DFT results

Compound	System	Functional	Remark	Energy referenced to the polar Pca21 structure [meV per formula unit]
calcium-doped HfO2, antipolar orthorhombic phase (Pbca), 3.12% of cation sites doped, 1.56% of oxygen sites vacant as compensation	stress-free, Hf31CaO63 SQS supercell, one configuration	PBEsol	not checked against measurements	-14.8
antipolar orthorhombic (Pbca) ZrO2 with Ge on 12.5% of the cation sites, with the dopants clustered on neighbouring sites	fully relaxed Zr28Ge4O64 supercell	HSE06 on r2SCAN+rVV10 geometries	not checked against measurements	73.4
La+Mo co-substituted HfO2 with the tetragonal P42/nmc structure (cation-site fractions: 6.25% La, 3.12% Mo)	stress-free, Hf29La2MoO64 SQS supercell, one configuration	HSE06 on r2SCAN+rVV10 geometries	the same calculation in r2SCAN+rVV10 missed its lab check; the tetragonal cell is distorted, and is tetragonal only on average	23.2
Al+Ta co-substituted HfO2 with the tetragonal P42/nmc structure (cation-site fractions: 6.25% Al, 6.25% Ta)	stress-free, Hf28Al2Ta2O64 SQS supercell, one configuration	LDA	the same calculation in r2SCAN+rVV10 missed its lab check; the tetragonal cell is distorted, and is tetragonal only on average	29.6